At the DFT (r2SCAN) level, diffusion of the Al vacancy along the Σ3 (111)[1-10] symmetric tilt grain boundary in CsCl-type IrAl (remark: not checked against measurements) shows a migration barrier along [1$\bar{1}$0] of 0.91 eV, a migration barrier along [11$\bar{2}$] of 0.91 eV, a lowest activation energy for migration along the boundary minus that in the bulk of -1.59 eV and a migration barrier in the easiest direction minus the bulk's, plus the segregation energy of 0.24 eV. According to HSE06 on r²SCAN geometries, an O atom (bonded to 2 In, 1 Ga and 1 Zn at 1.88 to 2.43 Å) in amorphous In-Ga-Zn oxide (In:Ga:Zn = 4:2:3) (defect-free, quenched sample 2) (remark: such values missed their lab check; a learned potential made the glass; the sign means little, as η is near 1) has a C_Q(¹⁷O) of 1.64 MHz.